We ran r2SCAN + harmonic transition-state theory on a near-interface Si dangling bond with two Si and one Ge back-bonds at SiO$_{2}$ on Si-strained Si$_{0.75}$Ge$_{0.25}$(110) (0.8 Å into the Si0.75Ge0.25 from interface 2, total charge 0, reaction: Si-H → bare Si + H in a nearby bond) (remark: one path at one site in one model; more than one step, with one saddle converged; only H's modes are counted; no tunnelling; the same calculation in HSE06 missed its lab check) and found that its hydrogen-to-deuterium isotope effect on the forward reaction rate at 125 °C is 2.0 and its hydrogen-to-deuterium isotope effect on the forward reaction rate at 400 °C is 1.6.
When interstitial Ag at the Lomer edge dislocation in Si (space group Fd-3m) (Burgers vector 1/2⟨110⟩, line along ⟨110⟩, glide plane (001), core structure: 5/7 ring, one defect per 15.4 Å of line) is calculated with HSE06 on r2SCAN geometries (remark: not checked against measurements; the crystal between the cell's cores is strongly sheared), the most stable charge state at the dislocation core with the Fermi level at mid-gap is 1 e, the lowest-formation-energy charge state in the bulk crystal, E$_{F}$ at midgap is 1 e and the ε(+1/0) − E$_{VBM}$,bulk at the core is 0.79 eV.
When the reaction Rh(acac)(cod)* → Rh(cyclo[CH2CH2CHCHCH2CHCHCH])(acac)* + H* on Rh(211) precovered with 1.1 acac per nm² (1.78 nm² cell, acac: acetylacetonate, cod: 1,5-cyclooctadiene) is calculated with harmonic transition-state theory on optB88-vdW//rev-vdW-DF2 (remark: the same calculation in rev-vdW-DF2 missed its lab check on clean surfaces' barriers; may be too fast, as any rise to the separated fragments isn't counted), the lg(k$_{fwd}$/s⁻¹) at 200 °C is 7.7, the lg(k$_{fwd}$/s⁻¹) at 300 °C is 8.7, the lg(k$_{fwd}$/s⁻¹) at 400 °C is 9.3 and the log10 of the reactive sticking coefficient at 300 °C, neglecting site blocking by the layer is 0.0.
When the reaction Si-CH3 + H2S → Si-SH + CH4 of one molecule with one Si-CH3 bond in OSG (SiCOH) with one methyl group per three Si atoms (modeled as Si$_{30}$C$_{10}$O$_{55}$H$_{30}$) (pre-reactive complex, one typical scissile bond (1.84 Å), attack at Si bearing 3 O and 1 C, leaving-group C attached to 3 H and 1 Si at 107°, 113° and 114° to the scissile bond) is calculated with r2SCAN+rVV10 (remark: the glass is a bond-switching model), the Bader charge on the attacked Si atom is 3.15 e, the Bader charge on the leaving C atom is -0.77 e, the q$_{Bader}$(S of the molecule) is 0.05 e and the q$_{Bader}$(transferred H) is -0.04 e.
We ran harmonic transition-state theory on RPBE//rev-vdW-DF2 on the reaction Ir(hfac)(CO)2* → Ir(hfac)(CO)* + CO* on Ir(111) precovered with 4.3 C2H5 per nm² (1.61 nm² cell, hfac: hexafluoroacetylacetonate) (remark: may be too fast, as any rise to the separated fragments isn't counted; the reactant is unbound in this method, so this means little) and found that its lg(k$_{fwd}$/s⁻¹) at 200 °C is 9.9, its lg(k$_{fwd}$/s⁻¹) at 300 °C is 10.5 and its lg(k$_{fwd}$/s⁻¹) at 400 °C is 10.9.
We ran r²SCAN on Mn substituting for Sc at the coincidence interface of Al3Sc(111) with Ta-terminated WC-type TaN(0001) (one solute atom per 0.87 nm², matched at 1:4 surface cells, rotated by 0°, TaN strained by -1.6% and -1.6%) (remark: this method missed its lab check; an idealized interface, with no sites tried inside the TaN; the host has moments that may be an artifact; the conductor would break within itself first) and found that its solute-induced change in the work of separation per solute atom in the Rice-Wang model, solute on the Al$_{3}$Sc side after fracture (negative = embrittling) is 0.09 eV and its change in interfacial work of separation ΔW$_{sep}$ per area, solute on the Al$_{3}$Sc side after fracture is 0.02 J m-2.
We ran HSE on $\mathrm{H_{i}}$ in periclase (magnesium monoxide) (spin magnetic moments of 1 and 0 μB in charge states 0 and -1, respectively) (remark: one charge is never the lowest (negative U); such values missed their lab check) and found that its emission linewidth at 0 K for hole capture by the -1 charge state is 0.78 eV.
We ran r²SCAN on an O atom (bonded to 1 Ga and 2 Zn; 2.87 Å from the defect) at an O vacancy (charge +2; the missing O was bonded to 4 Zn; nearest metals Zn at 2.1 Å, Zn at 2.4 Å, Zn at 2.6 Å, Zn at 3.0 Å and Ga at 3.2 Å) in amorphous Ga-Zn-O with Ga:Zn = 1:5 (remark: such values missed their lab check; a learned potential made the glass; includes a lasting rearrangement of the glass) and found that its electric quadrupole coupling constant C_Q of the O-17 nucleus is 4.32 MHz and its EFG tensor asymmetry is 0.24.
When the aqueous cleavage of the Si-N bond of Si(OH)3-NHSiH3 (a cluster model of silicon nitride) by HF (4 further explicit waters, etchant at 1 mol/L, associative path) is calculated with LC-ωPBE-D3(BJ)/SMD//B3LYP-D4 (remark: this method missed its lab check), the Gibbs free energy of association of the separated reactants into the reactant complex at 25 °C is 23.0 kJ mol⁻¹, the ΔG of TS1 for Si-F bond formation at 25 °C with respect to the separate reactants is 56.1 kJ mol⁻¹, the free energy ΔG of the reaction intermediate referenced to infinitely separated reactants (adduct, 25 °C) is -4.7 kJ mol⁻¹, the ΔG(isolated reactants → transition state 2) for cleavage of the Si–N bond at 25 °C is 11.6 kJ mol⁻¹ and the relative free energy of the product complex (PC) at 25 °C, with the sum of the isolated reactants set to zero is -26.0 kJ mol⁻¹.
We ran B3LYP-D4/C-PCM on Sc-N hydrolysis TS in water, ScF$_{2}$(H$_{2}$O)-NHSc(OH)$_{2}$(H$_{2}$O) cluster model of ScN (3 further explicit waters, in pure water, hydrolysis; at this point: Sc-N breaks and H transfer) and found that its r(Sc–N_leaving) is 2.858 angstrom and its absolute value of the imaginary frequency is 151 1/cm.
We ran ωB97X-D3(BJ) on the association complex formed by Pt(CH$_{3}$)Cl(CO)$_{2}$ and Al(CH$_{3}$)$_{3}$ in the gas phase before they exchange ligands to yield Pt(CH$_{3}$)$_{2}$(CO)$_{2}$ and Al(CH$_{3}$)$_{2}$Cl (2S+1 = 1) and found that its d(Pt–Cl) for the bond broken by the reaction is 2.33 angstrom, its MBO(Pt–Cl) for the bond broken during the reaction is 0.60, its d(Al–C) for the bond broken by the reaction is 1.97 angstrom, its MBO(Al–C) for the bond broken during the reaction is 1.01, its r_Pt–C (bond formed during the reaction) is 3.48 angstrom and its Mayer bond index of the Pt-C bond that the reaction creates is 0.04.
We ran PBEsol ΔSCF on r2SCAN+rVV10 geometries on a surface O atom (bonded to H and Si, and to In of the adsorbate; donating an H bond to N; level with the adsorbate-free surface's top heavy atom) beside intact adsorbed InMe3 on β-Si$_{3}$N$_{4}$ (0001) facet functionalized with OH at 6.0/nm² and NH at 6.0/nm² (surface coverage 0.67 nm⁻²) (remark: its lab check passed, but had no case like this; the surface is metastable, as it has a lower form) and found that its O 1s core-level binding energy (CLBE, from the surface's pre-adsorption vacuum level, aligned to one measured peak) is 537.99 eV.
When $\mathrm{Fe_{C}}$ in zinc-blende carborundum (net charge +3, 3 unpaired e⁻, Fe relaxes off-site to a V-Fe_i-like complex, 1E20 defects/cc, no scattering by free electrons or holes) is calculated with PBEsol (partly with r2SCAN force constants) + T-matrix and Boltzmann transport (remark: the same calculation in r2SCAN missed its lab check on dopants that give free carriers; the defect's scattering is probably a little low; leaves out scattering by the defect's spin or reorientation; may not be converged in the phonon mesh; from a small supercell, whose images affect the defect strongly), the lattice thermal conductivity κ$_{L}$ at room temperature including only the force-constant perturbation of the defect is 182 W/(m K).
When $\mathrm{W_{Cd}}$ in zinc-blende cadmium(II) telluride (ground-state configuration in each charge state) is calculated with DD-r2SCAN (remark: not checked against measurements), the lowest principal elastic dipole moment at charge 0 (positive sign: defect expands the lattice) is -4.2 eV, the intermediate eigenvalue of the elastic dipole tensor in charge state 0 (positive for lattice expansion) is -0.4 eV and the largest eigenvalue of the defect force-dipole tensor at charge 0 (positive when the defect expands the lattice) is -0.4 eV.
When randomly placed Ar atoms on Sc sites in Al3Sc (space group Pm-3m) (5.8 per 100 lattice sites, or 23% of the Sc sites, atoms at rest, averaged over directions) is calculated with r2SCAN + Kubo-Greenwood on PBEsol geometries (remark: over 15% unsure, as the sampled cells differ; many defects may have changed form on relaxing), the ρ$_{res}$ is 72.9 μΩ cm and the residual resistivity per unit defect concentration is 13 μΩ cm per % of sites.
When a $\mathrm{Ba_{Hf}}$-$\mathrm{Cu_{i}}$ pair in monoclinic hafnium(IV) oxide (space group P2$_{1}$/c) (charge +1, spin 1, about C1 symmetry, nucleus: O with 1 Cu at 1.93 Å and 3 Hf at 2.12 to 2.19 Å, 1.93 Å from the atom with the most spin) is calculated with HSE, the p-projected spin magnetization within the atom's PAW sphere is 0.083 electrons.